Computed values

Compound & Case & Theory & Remark & log10 k_des(200 °C) in s⁻¹ & log10 k_des(300 °C) in s⁻¹ & log10 k_des(400 °C) in s⁻¹ \\
\hline
H2 adsorbed on Si-terminated tetragonal MoSi2(112) & - & detailed balance with unit sticking on rev-vdW-DF2 & this method missed its lab check on binding energies & 11.5 & 11.4 & 11.4 \\
Ir(C2H4)2(acac)/Ir(111) adsorption system & acac: acetylacetonate & detailed balance with unit sticking on r2SCAN+rVV10//rev-vdW-DF2 & the same calculation in rev-vdW-DF2 missed its lab check on binding energies & -12.2 & -6.6 & -2.6 \\
CH3CCH on the Si-terminated (111) surface of CoSi2 & - & detailed balance with unit sticking on rev-vdW-DF2 & this method missed its lab check on binding energies & -6.4 & -2.2 & 0.7 \\
SiCl2I2 on the Si-terminated (110) surface of Mo3Si & - & detailed balance with unit sticking on rev-vdW-DF2 & this method missed its lab check on binding energies & -4.7 & -0.9 & 1.7 \\
HCOOH/Mo(321) & - & detailed balance with unit sticking on rev-vdW-DF2 & this method missed its lab check on binding energies & -1.1 & 2.1 & 4.2 \\
RuO4/Ru(0001) & - & detailed balance with unit sticking on r2SCAN+rVV10//rev-vdW-DF2 & the same calculation in rev-vdW-DF2 missed its lab check on binding energies; some starts fell apart, so it may be short-lived & -41.3 & -31.3 & -24.3 \\
Ni(CO)4/δ-Ni2Si(100) (Ni-terminated, axes b < a < c) & - & detailed balance with unit sticking on rev-vdW-DF2 & this method missed its lab check on binding energies; some starts fell apart, so it may be short-lived & -4.0 & -0.4 & 2.1 \\
Si2H6/Cu(111) & - & detailed balance with unit sticking on optB88-vdW//rev-vdW-DF2 & the same calculation in rev-vdW-DF2 missed its lab check on binding energies; an adsorbate has partly split & 8.2 & 9.6 & 10.7 \\